Computed values

ReCoIn [I4mm]; DFT-PBEsol; polycrystalline longitudinal sound velocity: 4.630 km s⁻¹; polycrystalline shear wave velocity: 2.274 km s⁻¹; θ_D from elastic constants: 310.8 K
CuNi3 [Pmmn]; DFT-PBEsol; polycrystalline longitudinal sound velocity: 5.832 km s⁻¹; polycrystalline shear wave velocity: 2.910 km s⁻¹; θ_D from elastic constants: 442.4 K
Mg2ZnAl [Amm2]; SOGGA; polycrystalline longitudinal sound velocity: 5.381 km s⁻¹; polycrystalline shear wave velocity: 2.895 km s⁻¹; θ_D from elastic constants: 364.4 K
Mg3TeSe2 [Immm]; DFT-PBEsol; polycrystalline longitudinal sound velocity: 4.976 km s⁻¹; polycrystalline shear wave velocity: 2.952 km s⁻¹; θ_D from elastic constants: 346.9 K
niobium monocarbide [F-43m]; DFT-r2SCAN; polycrystalline longitudinal sound velocity: 7.179 km s⁻¹; polycrystalline shear wave velocity: 3.528 km s⁻¹; θ_D from elastic constants: 488.1 K [observed: NbC (NaCl type, Fm-3m): Debye temperature 740 K (from elastic constants)]
ordered Na0.25Li0.75TaO3 [Im-3]; SevenNet-l3i5 (machine-learned potential); polycrystalline longitudinal sound velocity: 5.981 km s⁻¹; polycrystalline shear wave velocity: 3.643 km s⁻¹; θ_D from elastic constants: 535.7 K
Mo2Ti [Fd-3m]; EAM (force field); polycrystalline longitudinal sound velocity: 5.804 km s⁻¹; polycrystalline shear wave velocity: 3.038 km s⁻¹; θ_D from elastic constants: 389.1 K
CuIn4ScO8 [F-43m]; MACE-MPA-0 (machine-learned potential); polycrystalline longitudinal sound velocity: 5.437 km s⁻¹; polycrystalline shear wave velocity: 2.698 km s⁻¹; θ_D from elastic constants: 378.6 K